Calculated properties

[GGA-PBEsol] zirconium molybdenum silicide ZrMoSi4 [P2]: heat of formation = -0.6 eV per atom
[PW91] vanadium tantalum oxide VTaO4 [P-4m2]: net magnetic moment μ = 0.3 Bohr magnetons per atom
[GGA-PBE] yttrium titanium gallium antimonide YTi2Ga2Sb [P4mm], at 2 GPa: cell volume per atom = 20 Å^3/atom
[GGA-PBEsol] NiV2O6 [P-1]: maximum distance from V to its first-shell neighbors = 1.989 angstrom
[PET-OMat-S (machine-learned potential)] tin(IV) sulfide [Fd-3m]: cell volume per atom = 24 Å^3/atom
[PET-MAD-S 1.6 (machine-learned potential)] cubic potassium hexabromostannate [Fm-3m], -1% biaxial strain in the (110) plane: lowest optical-branch frequency at the BZ center (negative for an imaginary mode) = -32.24 cm^-1
[GGA-PBE] gallium aluminum antimonide GaAl5Sb6 [P3m1]: electron band mass = 0.06 mₑ
[vdW-DF2] WSeTe, sheet: density of states within about 0.2 eV of the Fermi energy = 0.254 states/eV per atom